Task: estimate the rev-vdW-DF2 result for SiH3SiH2SiH2 adsorbed on Ru/Si-terminated CsCl-type RuSi(110) precovered with 6.2 CO per nm² (0.97 nm² cell).
Answer: closest Si(ads)–Ru(surf) contact 2.43 angstrom, nearest-neighbor distance from adsorbate Si to surface Si 2.74 angstrom, closest H(ads)–Ru(surf) contact 1.79 angstrom, maximum Si-H bond length within the adsorbate 1.67 angstrom and longest Si-Si bond length in the adsorbate 2.36 angstrom